Within r2SCAN meta-GGA, Zn5Ir2Ca5 [C2/m] is found to have a number of electrons in occupied 5d states per Ir atom of 8.8, a barycentre of the filled part of the Ir 5d band referenced to the Fermi energy of -2.13 eV, a number of electrons in occupied 3d states per Zn atom of 10 and a barycentre of the filled part of the Zn 3d band referenced to the Fermi energy of -7.34 eV.

MnFe6Ge [P-6m2] was studied in r2SCAN meta-GGA, where its magnitude of e²qQ/h at the Ge site equals 1.41 MHz and its position of the highest-frequency peak in the germanium NQR spectrum equals 0.236 MHz.

Within r2SCAN meta-GGA, alpha-quartz SiO2 [P3221] is found to have an effective mass of conduction electrons within the a–b plane of 0.51 m₀ and an electron mass parallel to the c-axis of 0.50 m₀. As measured, SiO2 (amorphous) has an electron mass of 0.5 m_e (film, tunnelling effective mass, thermally grown thin oxide, Fowler-Nordheim tunnelling).

Al8Zn [I4/mmm] was studied in r2SCAN meta-GGA, where its rigidity modulus equals 46.2 GPa, its modulus of elasticity in tension equals 119 GPa, its transverse contraction ratio equals 0.29, its ρ_calc equals 3.29 g cm⁻³, its bulk modulus equals 92.8 GPa and its A^U equals 0.02.

Within r2SCAN meta-GGA, W6V3Ta2 [C2/m] is found to have a plasma frequency ωp of 5.54 eV, an RMS Fermi velocity of 5.41 ×10⁵ m/s, a bulk resistivity × electron mean free path of 9.70 ×10⁻¹⁶ Ω m², a lowest Drude plasma frequency of 5.15 eV, a largest intraband plasma frequency of 6.05 eV and a product of bulk resistivity and mean free path (ρ0λ) along the optimal axis of 8.37 ×10⁻¹⁶ Ω m².

SnCd6O8 [Fm-3m] was studied in r2SCAN shifted to the HSE06 gap, where its direct absorption coefficient at 589 nm equals 0.21 per μm and its limiting efficiency of a 0.5-micrometre-thick solar cell based on the direct absorption spectrum equals 6.9 %.

Within r2SCAN meta-GGA, CaIrO3 [P6322] is found to have a ⟨q_Bader⟩(Ca) of 1.63 e, a ⟨q_Bader⟩(Ir) of 1.63 e and a ⟨q_Bader⟩(O) of -1.09 e.

Within r2SCAN+U, V4OF11 [P-1] is found to have an atomic volume of 13 Å3/atom.

Within r2SCAN meta-GGA, Ir2LuBa3O9 [P63/mmc] is found to have a number of electrons in occupied 5p states per Ba atom of 5.9, a barycentre of the filled part of the Ba 5p band referenced to the Fermi energy of -12.06 eV, a number of electrons in occupied 5d states per Lu atom of 1.4, a barycentre of the filled part of the Lu 5d band referenced to the Fermi energy of -3.82 eV, a number of electrons in occupied 4f states per Lu atom of 14 and a barycentre of the filled part of the Lu 4f band referenced to the Fermi energy of -2.84 eV.

Within r2SCAN meta-GGA, CuNi8Co4 [C2/m] is found to have a minimum Co–Ni interatomic distance of 2.43 Å and a minimum Ni–Cu interatomic distance of 2.46 Å.

TaTiLaO6 [Pna21] was studied in r2SCAN meta-GGA, where its electron mass parallel to the c-axis equals 1.1 m₀, its effective mass of electrons along the crystallographic a axis equals 2.6 m₀ and its electron effective mass along b equals 14 m₀.

Within r2SCAN meta-GGA, Fr5AmO6 [C2/m] is found to have an unsigned on-site spin magnetic moment (Am, w/ SOC) of 0.22 Bohr magnetons and a net spin moment μS from a spin-orbit calculation of 0.38 μB per formula unit.